DFT results

## triclinic In2AsO4I in P-1, triclinic, N_O center
r²SCAN+rVV10, against HSE06's band edges results
N acceptor level above the valence band maximum: 1.18 eV
deepest defect level measured from the nearest band edge: 1.18 eV

## monoclinic MgBe4TeSe4 in P21, monoclinic, N_Se center
r²SCAN+rVV10, against HSE06's band edges results
N acceptor level above the valence band maximum: 0.47 eV
deepest defect level measured from the nearest band edge: 0.47 eV

## orthorhombic ordered BeTe0.25Se0.75 in Pmn21, orthorhombic, N_Se center
a hydrogen-like model (on r²SCAN+rVV10's band mass) results
remark: a hydrogen-like estimate
N acceptor level above the valence band maximum: 0.12 eV
deepest defect level measured from the nearest band edge: 0.12 eV